Computed values

According to rev-vdW-DF2//r2SCAN+rVV10, the removal of one surface atom as H2O(g) on rearranged hydroxylated (OH-terminated) hexagonal La2O3(0001) surface at an adsorbed HF coverage of 6.7 nm⁻² (surface unit cell of 1.20 nm²) (remark: not checked against measurements; a rebuilt layer, which a real surface needn't reach; an upper bound) has an E_rem, lowest value among the sites found, any ligands sourced from the surface of 0.94 eV.

At the r2SCAN+rVV10 level, the reaction Se-Se + H2 → Se-H + H-Se of one molecule with one Se-Se bond in a-As2Se3 (one bond chosen as typical (2.37 Å), attacked Se coordinated by 1 Se and 1 As, leaving Se by 1 Se and 1 As, angle to the bond 101°) (remark: barely checked against measurements; a learned potential made the glass; other bonds change too; probably about 0.2 eV too low, to judge by coupled cluster on molecules) shows a barrier height ΔE‡ relative to the infinitely separated molecule and glass of 1.85 eV and an Ea (from the molecule's lowest state next to the bond) of 1.78 eV.

According to HSE06 (relaxed in HSE06), interstitial H in amorphous In-Hf-Zn oxide (In:Hf:Zn = 3:1:2) (145-atom sample no. 1, Fermi level at the conduction band minimum, against ½H2) (remark: a learned potential made the glass; the activation energy is too high, to judge by measurements on In-Ga-Zn oxides) has a ΔEf(min) + ΔEm(long-range) for charge state +1 of 0.40 eV.

According to optB88-vdW//rev-vdW-DF2, Rh(acac)(CO)2 adsorbed on Si-precovered Rh(211) (4.5 Si/nm²) (1.78 nm² cell, acac: acetylacetonate) (remark: the same calculation in rev-vdW-DF2 missed its lab check on clean surfaces; an adsorbed state may be short-lived) has a shift in adsorption energy vs. the clean surface (positive if weaker) of 0.63 eV.

At the rev-vdW-DF2 level, the band of the symmetric N-C stretch of CH3 bonded to N (2 modes per cell) at the reacting site before the step O-Hf(C5H5)(NMe2)2* → O-HfH(C5H5)(NMe2)* + MeN=CH2 (earlier: HfCp(NMe2)3 binds at O-H and loses NMe2 as HNMe2) on α-cristobalite SiO2(101) with 4.9 single silanols per nm² (1.6 nm² cell) shows a mean length of the bonds involved in the stretch of 1.463 Å.

According to r2SCAN ΔSCF on r2SCAN+rVV10 geometries, a surface Zr atom (bonded to 6 O and H; 1.4 Å below the adsorbate-free surface's top heavy atom; one of 3 alike) beside intact adsorbed Si2H6 on bare monoclinic ZrO2(-111) (coverage 0.75 per nm²) (remark: its lab check passed, but had no case like this; at best metastable, as a reacted form is lower; less sure, as electrons probably drifted into a level that the hole pulls down; less sure for a transition metal in a compound) has a Zr 3d5/2 chemical shift referenced to the substrate's own Zr 3d5/2 line of -0.09 eV and a final-state (screening) contribution to the Zr 3d5/2 binding energy shift from the substrate line of -0.08 eV.

At the r2SCAN level, an O atom (bonded to 1 In and 2 Ga; 3.67 Å from the defect) at an O vacancy holding one H (charge +1; as H on metal; the missing O was bonded to 1 In and 2 Ga; nearest metals Ga at 1.8 Å, In at 2.2 Å, Ga at 2.5 Å, Ga at 3.4 Å and Ga at 3.8 Å) in amorphous In-Ga-Zn-O (In:Ga:Zn = 2:3:1) (remark: not checked against measurements; a learned potential made the glass; without the cell's charged background, about 0.2 eV higher per unit of positive charge; with the core hole its sign may differ) shows an O 1s binding energy shift in the initial-state approximation, relative to the O mean in the pristine film of -0.05 eV and an O 1s BE shift (initial state only, same atom, defective minus pristine) of -0.20 eV.

According to ωB97M-V/SMD//B3LYP-D4, the second transition state in the aqueous cleavage of the Si-O bond of Si(OH)3-OC2H5 (a cluster model of deposited SiO2) by HF with H3O⁺ (3 further explicit waters, etchant at 1 mol/L, its parts already together, associative path; at this point: Si-O breaks) has a Si(central)–O(leaving) Wiberg index of 0.10, a partial charge on the central Si from IAO population analysis of 2.00 e and an IAO partial charge of the leaving oxygen atom of -0.61 e.